DFT results

| compound | symmetry | system | functional | remark | result |
|---|---|---|---|---|---|
| amorphous In-Zn mixed oxide with a molar In-to-Zn ratio of 1:2 | - | Zn atom (bonded to 5 O; to 4 O without the defect; 3.67 Å from the defect) at an O vacancy holding one H (charge -1; as H on metal; the missing O was bonded to 4 Zn; nearest metals Zn at 1.7 Å, Zn at 1.8 Å, Zn at 2.3 Å, Zn at 3.2 Å and Zn at 3.4 Å) | r2SCAN | such values missed their lab check; a learned potential made the glass; it may ionize in a larger cell; metals trap two of the electrons, and in HSE06 such forms are almost never as stable as charge +1; includes a lasting rearrangement of the glass | electric quadrupole interaction constant C_Q(⁶⁷Zn) -20.5 MHz; EFG asymmetry parameter η 0.36 |
| fluorinated bixbyite In2O3(111), with 3.4 F per nm² | - | ligand transfer F* + SnCl4 → Cl* + SnFCl3, which hands Cl to a top In atom (originally bonded to 3 O and 3 F), 1.78 nm² cell | HSE06-D3(BJ)//r2SCAN+rVV10 | r2SCAN+rVV10 missed its lab check on barriers; a higher saddle may lie on the way; the barrier may be largely the molecule's release from another site; the reagent may bind far more strongly at the surface's O | barrier height measured from the adsorbed state 1.30 eV; overall energy barrier, desorption included (largest energy rise from any state to any later state) 1.92 eV |
| TiCl4* + SiI3* → TiCl3* + SiClI3* step on the (0001) surface of Ti5Si3 with mixed Si/Ti termination | - | - | harmonic transition-state theory on rev-vdW-DF2 | this method missed its lab check on barriers; the program warned about an electronic state; close to its periodic image, so may depend on the cell's size; a much lower path may exist; the path's real top is probably higher; only an estimate, as no saddle converged | lg(kf/s⁻¹) at 200 °C, site-normalised, unit coverages -12.0; lg(kf/s⁻¹) at 300 °C, site-normalised, unit coverages -7.6; lg(kf/s⁻¹) at 400 °C, site-normalised, unit coverages -4.6 |
| β-Si3N4(0001) at surface densities of 6.0 F nm⁻² and 6.0 NH nm⁻² | - | etch step (*N)2SiF2 + H(g) → (*N)SiF2• + *NH (H• breaking the Si-N back bond, from the N side; once the site has reacted with 1 HF; the site also has a dative bond to *NH2), 1.50 nm² cell | HSE06-D3(BJ)//r2SCAN+rVV10 | one edge is a state of the slab's back | calculated band gap of the thin slab before the reaction step, including surface states 5.01 eV; E_HOMO − E_vac of the slab before reaction -7.13 eV; vacuum-aligned LUMO level of the starting slab -2.12 eV |
| amorphous Ga-Zn mixed oxide with a molar Ga-to-Zn ratio of 1:1 | - | O atom (neighbours Ga at 1.87 Å (which has 4 O), Ga at 1.88 Å (2 O), Zn at 1.93 Å (4 O); 2.73 Å from the defect) at an O vacancy holding one H (charge -1; as H on metal; the missing O was bonded to 2 Ga and 2 Zn; nearest metals Ga at 1.1 Å, Ga at 1.7 Å, Zn at 2.3 Å, Zn at 2.4 Å and Zn at 3.5 Å) | HSE06 ΔSCF on r2SCAN geometries | not checked against measurements; a learned potential made the glass; metals trap two of the electrons; without the cell's charged background, about 0.2 eV higher per unit of positive charge | O 1s chemical shift in binding energy, referenced to the average of all O sites in the defect-free film -0.12 eV |
| unmodified ZrO2(-111) in the monoclinic phase | - | ordered monolayer of C6H6O (R-OH → RO* + H*, R = phenyl, H* on a surface anion) | BEEF-vdW on rev-vdW-DF2 geometries | not checked against measurements; a small difference, which magnifies errors | grafting energy per additional molecule between grafting densities of 2.25 and 4.51 nm⁻² (negative = favourable) -0.7 eV |
| amorphous Zr2Al2O7 with one added Co atom | - | charge +3, Fermi level at mid-gap, mean over cells' lowest sites | r2SCAN+rVV10 on r2SCAN geometries | not checked against measurements; a learned potential made the glass | dissolution energy relative to bulk Co 1.85 eV; solution energy referenced to the isolated Co atom -3.04 eV |
| MgO | Fm-3m | Na on Mg's site next to Ti on Mg's site, in its lowest form at each charge | HSE06 | the supercell may bias an open shell's anisotropy; not checked against measurements | P_min (q = -1, EF at VBM), lowest principal value of the elastic dipole tensor Pij (P > 0 for expansion) 8.5 eV; middle eigenvalue of the elastic dipole tensor, charge state -1, EF at the valence band maximum (positive for lattice expansion) 8.9 eV; maximum principal elastic dipole, charge -1, EF − E_VBM = 0 (positive for expansion) 11.0 eV |
| TiSi2 | Cmcm | free-standing 0.78 nm diameter [001] nanowire, 12 atoms per repeat, as Ti4Si8, 300 K, current along the wire | PBEsol on rescaled r2SCAN geometries | not checked against measurements | ballistic conductance Gb 2.98 G₀; ballistic conductance per unit area 0.490 ×10¹⁵ S/m²; Sharvin conductance per unit area relative to the bulk value 1.28; electrical conductivity normalized to the bulk value for the same constant relaxation time 0.799; G↑/(G↑ + G↓) in the ballistic limit (↑ = majority spin) 70 % |
| monoclinic HfO2 | P21/c | Sc on Hf's site next to interstitial Li, in its lowest form at each charge | r2SCAN | not checked against measurements | lowest eigenvalue of the elastic dipole tensor in charge state 0 (positive for lattice expansion) -2.3 eV; intermediate eigenvalue of the elastic dipole tensor in charge state 0 (positive for lattice expansion) 0.5 eV; largest principal value of the elastic dipole tensor in charge state 0 (positive for lattice expansion) 7.5 eV |
| OH-functionalized amorphous SiO2 (4.1 groups/nm²) | - | reaction (O)2Si(OEt)2* + H2O → (O)2Si(OH)(OEt)* + EtOH (co-reactant's ligand exchange; following O-H* + Si(OEt)4 → O-Si(OEt)3* + EtOH and then O-H* + O-Si(OEt)3* → (O)2Si(OEt)2* + EtOH; the grafted Si is bonded to two O of the surface), 1.45 nm² cell | RPBE//r2SCAN+rVV10 | r2SCAN+rVV10 missed its lab check on barriers; one patch of a glass that a learned potential made | intrinsic activation energy (adsorbed state to transition state) 1.74 eV; TS energy relative to isolated reactants 1.56 eV; reverse barrier from the adsorbed products 1.78 eV |
| reaction SiH3CH3* → SiH2CH3* + H* on Si-terminated PtSi(011) (axes b < a < c) precovered with 6.3 Cl per nm² | - | 1.58 nm² cell | harmonic transition-state theory on rev-vdW-DF2 | this method missed its lab check on clean surfaces' barriers; the surface itself rearranges | 200 °C forward rate constant, log10(k/s⁻¹) 5.1; 300 °C forward rate constant, log10(k/s⁻¹) 6.0; 400 °C forward rate constant, log10(k/s⁻¹) 6.7; log10 kb (s⁻¹ per site, unit coverages) at 300 °C 7.9; base-10 logarithm of the reaction probability per incident gas molecule at 300 °C, if not blocked by the layer -7.4 |